DFT results

Formula, System, Theory, Remark, Result
amorphous indium gallium zinc oxide with an atomic ratio of In:Ga:Zn = 1:1:2, "O atom (bonded to 1 Ga and 2 Zn; 2.81 Å from the defect) at interstitial H (charge -1; as H on metal; nearest metals Zn at 1.7 Å, In at 1.9 Å, Zn at 3.2 Å, Ga at 3.3 Å and Ga at 3.3 Å)", r2SCAN, such values missed their lab check; a learned potential made the glass; usually not the lowest form at this charge, ¹⁷O C_Q 3.86 MHz; quadrupolar asymmetry parameter η_Q 0.62
amorphous-phase InGaZnO4, "O atom (bonded to 3 In; 2.53 Å from the defect) at an O vacancy holding one H (charge +1; as H on metal; the missing O was bonded to 3 In and 1 Ga; nearest metals In at 1.9 Å, In at 2.1 Å, Ga at 2.4 Å, In at 2.4 Å and Ga at 3.3 Å)", LAK on r2SCAN geometries, such values missed their lab check; a learned potential made the glass; includes a lasting rearrangement of the glass, ¹⁷O C_Q 5.20 MHz
amorphous indium gallium zinc oxide with an atomic ratio of In:Ga:Zn = 2:1:3, "O atom (bonded to 2 In and 2 Zn; 2.44 Å from the defect) at an O vacancy holding one H (charge +1; as H on metal; the missing O was bonded to 2 In and 2 Zn; nearest metals In at 1.9 Å, Zn at 1.9 Å, In at 2.4 Å, Zn at 2.4 Å and Zn at 3.7 Å)", LAK on r2SCAN geometries, such values missed their lab check; a learned potential made the glass, ¹⁷O C_Q 2.32 MHz
amorphous indium gallium zinc oxide with an atomic ratio of In:Ga:Zn = 1:3:2, "O atom (bonded to 2 Ga and 1 Zn; 3.19 Å from the defect) at interstitial H (charge -1; as a hydroxyl; nearest metals Zn at 2.4 Å, In at 2.7 Å, Ga at 2.7 Å, Zn at 2.7 Å and In at 2.8 Å)", r2SCAN, "such values missed their lab check; a learned potential made the glass; metals trap two of the electrons, and in HSE06 such forms are almost never as stable as charge +1; includes a lasting rearrangement of the glass; the sign means little, as η is near 1", ¹⁷O C_Q -3.85 MHz; quadrupolar asymmetry parameter η_Q 0.93
amorphous-phase In2O3, "O atom (bonded to 4 In; 3.65 Å from the defect) at an O vacancy holding one H (charge +1; as H on metal; the missing O was bonded to 3 In; nearest metals In at 1.9 Å, In at 2.0 Å, In at 2.9 Å, In at 3.6 Å and In at 3.7 Å)", HSE06 on r2SCAN geometries, "such values missed their lab check; a learned potential made the glass; the sign means little, as η is near 1", ¹⁷O C_Q -1.81 MHz
amorphous In-Ga-Zn oxide (In:Ga:Zn = 3:2:1), "O atom (bonded to 3 In; to 4 In without the defect; 3.38 Å from the defect) at an O vacancy holding one H (charge -1; as H on metal; the missing O was bonded to 2 In and 2 Ga; nearest metals In at 2.0 Å, In at 2.3 Å, Ga at 2.3 Å, Ga at 2.3 Å and In at 2.9 Å)", LAK on r2SCAN geometries, "such values missed their lab check; a learned potential made the glass; it may ionize in a larger cell; metals trap two of the electrons, and in HSE06 such forms are almost never as stable as charge +1", ¹⁷O C_Q 3.70 MHz
amorphous indium gallium zinc oxide with an atomic ratio of In:Ga:Zn = 1:4:1, "O atom (bonded to 3 Ga; to 2 In and 1 Ga without the defect; 2.61 Å from the defect) at interstitial H (charge -1; as a hydroxyl; nearest metals Ga at 2.4 Å, Ga at 2.5 Å, In at 2.6 Å, Ga at 2.7 Å and In at 2.9 Å)", HSE06 on r2SCAN geometries, "such values missed their lab check; a learned potential made the glass; metals trap two of the electrons, and in HSE06 such forms are almost never as stable as charge +1; includes a lasting rearrangement of the glass", ¹⁷O C_Q 5.51 MHz
amorphous indium gallium zinc oxide with an atomic ratio of In:Ga:Zn = 2:1:2, "O atom (bonded to 2 In and 2 Ga at 1.92 to 2.44 Å), defect-free, quenched sample 1", r2SCAN with semicore states, such values missed their lab check; a learned potential made the glass, ¹⁷O C_Q 2.63 MHz
amorphous indium gallium zinc oxide with an atomic ratio of In:Ga:Zn = 4:2:3, "O atom (bonded to 3 In and 1 Ga; 4.00 Å from the defect) at an O vacancy holding two H (charge +2; as one H on metal and a hydroxyl; the missing O was bonded to 3 In and 1 Zn; nearest metals In at 2.0 Å, Zn at 2.1 Å, In at 2.3 Å, In at 2.7 Å and Ga at 3.1 Å)", r2SCAN, "such values missed their lab check; a learned potential made the glass; the sign means little, as η is near 1", ¹⁷O C_Q 2.33 MHz; quadrupolar asymmetry parameter η_Q 0.92
amorphous Ga-Zn oxide (Ga:Zn = 1:5), "O atom (bonded to 1 Ga and 3 Zn at 1.88 to 2.11 Å), defect-free, quenched sample 2", LAK on r2SCAN geometries, such values missed their lab check; a learned potential made the glass, ¹⁷O C_Q 2.20 MHz
amorphous In-Zn oxide (In:Zn = 1:2), "O atom (bonded to 2 In and 2 Zn; 3.96 Å from the defect) at an O vacancy holding two H (charge 0; as two H on metals; the missing O was bonded to 4 In; nearest metals In at 2.3 Å, In at 2.6 Å, In at 2.6 Å, In at 2.8 Å and Zn at 3.0 Å)", LAK on r2SCAN geometries, such values missed their lab check; a learned potential made the glass, ¹⁷O C_Q -2.41 MHz
amorphous indium gallium zinc oxide with an atomic ratio of In:Ga:Zn = 10:1:1, "O atom (bonded to 4 In; 2.72 Å from the defect) at an O vacancy holding one H (charge +1; as H on metal; the missing O was bonded to 3 In; nearest metals In at 2.1 Å, In at 2.3 Å, In at 2.4 Å, In at 2.9 Å and Zn at 3.2 Å)", LAK on r2SCAN geometries, such values missed their lab check; a learned potential made the glass, ¹⁷O C_Q 4.12 MHz